Simulation summary

## KAgN2S6 (R3m)
DFT-LDA results
remark: doubtful: it includes the strain energy of another functional's geometry
formation energy per atom: 0.16 eV atom⁻¹

## LiLaCoAl2 (#123)
HSE06 hybrid DFT results
remark: doubtful: it includes the strain energy of another functional's geometry
formation energy per atom: -0.24 eV atom⁻¹

## SnGeTe4 (#112)
r2SCAN meta-GGA results
remark: doubtful: it relaxed to a cell whose proportions differ from the given one's by over 8%
formation energy per atom: -0.09 eV atom⁻¹

## Ba2ZrS2Te2 (#139)
r2SCAN-L results
remark: doubtful: it includes the strain energy of another functional's geometry
formation energy per atom: -1.97 eV atom⁻¹

## Li2TaNb5O16 (P1)
GGA-PBEsol results
formation energy per atom: -2.71 eV atom⁻¹

## RhCu5 (#155)
r2SCAN meta-GGA results
formation energy per atom: 0.03 eV atom⁻¹

## NaAcPH (#129)
SevenNet-0 (machine-learned potential) results
formation energy per atom: -0.76 eV atom⁻¹

## K2Ca2IBr5 (#38)
PET-OMat-S+D3(BJ) (machine-learned potential) results
formation energy per atom: -2.17 eV atom⁻¹

## LaNbSe4 (#15)
MACE-MPA-0 (machine-learned potential) results
formation energy per atom: -1.15 eV atom⁻¹

## HfTiZnCu (#99)
PET-OMat-S (machine-learned potential) results
formation energy per atom: -0.14 eV atom⁻¹

## TiAuAl (#107)
rSCAN results
formation energy per atom: -0.46 eV atom⁻¹

## fergusonite yttrium niobate
DFT-LDA results
formation energy per atom: -3.61 eV atom⁻¹

## Mg2NiIr (#225)
vdW-DF2 results
formation energy per atom: -0.46 eV atom⁻¹

## KInSe2 (#119)
GGA-PBEsol results
formation energy per atom: -0.85 eV atom⁻¹

## CaCrMnP2 (I-4m2)
SCAN+rVV10 results
remark: doubtful: it includes the strain energy of another functional's geometry
formation energy per atom: -0.74 eV atom⁻¹

## RhIn2 (P4/mmm)
r2SCAN+rVV10 results
formation energy per atom: -0.41 eV atom⁻¹

## V2MoS5Te (P3m1)
HSE06+D3(BJ) results
formation energy per atom: -0.97 eV atom⁻¹

## Sc2TiAl (#225)
DFT-LDA results
formation energy per atom: -0.12 eV atom⁻¹

## LiCd2InSe4 (I-42m)
GGA-PBEsol results
formation energy per atom: -0.71 eV atom⁻¹

## Cu3ScAl2O6 (#12)
DFT-LDA results
formation energy per atom: -2.43 eV atom⁻¹

## SnMo3S6Te2 (P3m1)
rVV10 results
formation energy per atom: -0.50 eV atom⁻¹

## Hg2CdSTe2 (#8)
PET-MAD-S 1.6 (machine-learned potential) results
formation energy per atom: -0.34 eV atom⁻¹

## Sc3IrIn2Al3 (#189)
TM results
formation energy per atom: -0.60 eV atom⁻¹

## PbMg2S2Se (#36)
OFR2 results
remark: doubtful: it includes the strain energy of another functional's geometry
formation energy per atom: -1.12 eV atom⁻¹